Simulation summary

## FeMnNaF6 [P321, trigonal]
r2SCAN+U results
formation energy per atom: -2.9 eV/atom

## LaF4 [P-6, hexagonal]
hybrid DFT (HSE06) results
theoretical E_g: 5.4 eV

## Ca3Li [P4/mmm, tetragonal]
DFT (r2SCAN) results
formation energy per atom: 0.0 eV/atom

## MnAs2O7 [R-3, rhombohedral]
r2SCAN+U results
remark: the magnetic order is undecided
net magnetization: 0.3 μB per atom

## Ga2Mg2BaN4 [Cm, monoclinic]
DFT (r2SCAN) results
theoretical E_g: 2.5 eV

## Pd6Si2B [P-62m]
DFT (r2SCAN) results
volume: 13 Å3/atom

## TiKSe2 [R-3m, rhombohedral]
DFT (r2SCAN) results
formation energy per atom: -1.4 eV/atom

## NbSeBr [P-1, triclinic]
DFT (r2SCAN) results
volume: 26 Å3/atom

## Cs3CrMoF9 [R3m]
DFT-PBE results
theoretical E_g: 1.5 eV

## PtNa2S2 [Cmc2_1, orthorhombic]
r2SCANh results
theoretical lowest direct bandgap: 2.65 eV
ρ_calc: 5.09 g cm⁻³
energy above the lowest-energy combination of other phases: -35 meV atom⁻¹

## AgCs3Se [Pnma, orthorhombic]
hybrid DFT (HSE06) results
theoretical lowest direct bandgap: 1.97 eV

## AuLuPbSe3 [C2/m, monoclinic]
rev-vdW-DF2 results
volume: 27 Å3/atom